{"formula": "ScAuGe(10-12)", "sg": "P63mc", "case": "half a layer of Au termination above Ge", "xc": "r2SCAN meta-GGA", "work function [eV]": 4.43}
{"formula": "Co4Ir5(010)", "sg": "Immm", "case": "Co2Ir termination above 3 Ir", "xc": "r2SCAN meta-GGA", "work function [eV]": 4.68}
{"formula": "CaIrZn2(001)", "sg": "Cmcm", "case": "Zn termination above CaIr", "xc": "r2SCAN meta-GGA", "work function [eV]": 4.04}
{"formula": "MoFe2B4(112)", "sg": "Immm", "case": "B termination above FeB", "xc": "r2SCAN meta-GGA", "work function [eV]": 4.81}
{"formula": "Pt5AgSi", "sg": "P4/mmm", "case": "(100) surface, ending in half a plane of Pt2Ag over Pt3Si", "xc": "r2SCAN meta-GGA", "work function [eV]": 4.70}
{"formula": "ordered Hg0.8Zn0.2Te(01-12)", "sg": "R3m", "case": "Te termination above Hg, Te, Hg and Te", "xc": "r2SCAN+rVV10", "work function [eV]": 5.31}
{"formula": "CuGaGeTe4(101)", "sg": "I-4", "case": "Te termination above Cu", "xc": "r2SCAN+rVV10", "work function [eV]": 5.22}
{"formula": "Ba8Pt5(011)", "sg": "Amm2", "case": "BaPt termination above Pt", "xc": "r2SCAN meta-GGA", "work function [eV]": 2.08}
{"formula": "marcasite FeTe2", "sg": "Pnnm", "case": "(100) surface, ending in half a plane of Fe over Te", "xc": "r2SCAN meta-GGA", "work function [eV]": 4.54}
{"formula": "ordered Fe3Ge0.5Si0.5(100)", "sg": "P4/mmm", "case": "Fe3Si termination above Fe3Ge", "xc": "r2SCAN meta-GGA", "work function [eV]": 4.68}
{"formula": "Hf2MnCo(001)", "sg": "P4/mmm", "case": "Hf termination above Mn", "xc": "r2SCAN meta-GGA", "work function [eV]": 3.64}
{"formula": "Ta4Rh5Sb5(110)", "sg": "I-4", "case": "Rh termination above TaSb", "xc": "r2SCAN meta-GGA", "work function [eV]": 4.26}
{"formula": "HoIr2Si2(101)", "sg": "I4/mmm", "case": "Ho termination above Ir", "xc": "r2SCAN meta-GGA", "work function [eV]": 2.79}
{"formula": "L12 TiZn3(110)", "case": "half a layer of Zn termination above TiZn", "xc": "r2SCAN meta-GGA", "work function [eV]": 4.10}
{"formula": "TbCoC2", "sg": "Amm2", "case": "(100) surface, ending in half a plane of Tb over CoC2", "xc": "r2SCAN meta-GGA", "work function [eV]": 2.19}
{"formula": "shandite-type Pd3Pb2Se2(01-12)", "case": "half a layer of PdPb2 termination above Se", "xc": "r2SCAN meta-GGA", "work function [eV]": 3.98}